First-principles data

According to r²SCAN+rVV10 with HSE06 band edges, MgF₂ (100)/InI (010) has a valence offset (film less substrate) of -7.43 eV and a conduction offset (film less substrate) of 0.78 eV.
At the r²SCAN+rVV10 with HSE06 band edges level, P63mc GaN(10-10) on Pnma YAlO3(110) shows a valence offset (film less substrate) of 1.82 eV and a conduction offset (film less substrate) of -2.34 eV.
At the r²SCAN+rVV10 with HSE06 band edges level, CuBSe₂ (101)/BaCO₃ (101) shows a valence offset (film less substrate) of 2.76 eV and a conduction offset (film less substrate) of -1.16 eV.
According to r²SCAN+rVV10 with HSE06 band edges, HfO₂ (001) [Pbca]/HgI₂ (001) has a valence offset (film less substrate) of -2.00 eV and a conduction offset (film less substrate) of 2.25 eV.